DFT results

1L Sb2Te3/Pt(110)
functional: r²SCAN+rVV10
remark: the sheet didn't stay whole
unrelaxed interfacial cleavage energy: 3.12 J m-2
interfacial spacing: 1.84 angstrom
work function Φ of the contact: 5.32 eV
vacuum-level shift ΔE_vac upon sheet adsorption: -0.794 eV

CdBr2(0001) (P6_3mc) [4H polytype]/ThO2(111) (Fm-3m) junction
functional: r²SCAN+rVV10 with HSE06 band edges
valence band offset E_v(film) − E_v(substrate): -1.31 eV
conduction band offset E_c(film) − E_c(substrate): -3.45 eV

Bi2TeO6(010) (Cmce)/BN(110) (F-43m) stack
functional: r²SCAN+rVV10
W_sep: 2.09 J m-2
shortest interfacial contact distance: 1.46 angstrom
interface dipole Δ: -1.24 eV

TiC(100) (Fm-3m)/NbN(100) (Fm-3m) stack
functional: r²SCAN+rVV10
W_sep: 4.15 J m-2
shortest interfacial contact distance: 2.16 angstrom
contact potential difference Φ(film) − Φ(substrate): 1.28 eV

NaBr(100) (Fm-3m)/BaZrN2(001) (P4/nmm) junction
functional: r²SCAN+rVV10 with HSE06 band edges
valence band offset E_v(film) − E_v(substrate): -2.38 eV
conduction band offset E_c(film) − E_c(substrate): 0.978 eV

GeO2(100) (P4_2/mnm)/Si(100) (Fd-3m) junction
functional: r²SCAN+rVV10 with HSE06 band edges
valence band offset E_v(film) − E_v(substrate): -3.23 eV
conduction band offset E_c(film) − E_c(substrate): -0.600 eV

cubic Al1 Mn3 Ni4 (space group Im-3m, No. 229)
functional: r2SCAN
cell volume per atom: 12.3 Å³/atom

cubic C1 Ga2 Sc6 (space group Fm-3m, No. 225)
functional: r2SCAN
bulk modulus: 80 GPa

β-In0.25Ga1.75O3/β-Al1.5In0.5O3 on β-Ga2O3(010)
functional: a dielectric-dependent hybrid with spin–orbit coupling
remark: this method failed a lab check: barrier for holes
valence band offset E_v(first layer) − E_v(second layer): 0.160 eV

Ho(10-10) (P6_3/mmc)/ZnS(100) (F-43m) stack
functional: r²SCAN+rVV10
shortest interfacial contact distance: 2.70 angstrom
interface dipole Δ: -2.57 eV

BeTe(110) (F-43m)/GaAs(110) (F-43m) stack
functional: r²SCAN+rVV10
W_sep: 1.41 J m-2
shortest interfacial contact distance: 2.22 angstrom
interface dipole Δ: -0.102 eV

LaOCl(001) (P4/nmm)/AgIn5Se8(001) (P-42m) stack
functional: r²SCAN+rVV10
W_sep: 0.419 J m-2
shortest interfacial contact distance: 2.85 angstrom
interface dipole Δ: 0.401 eV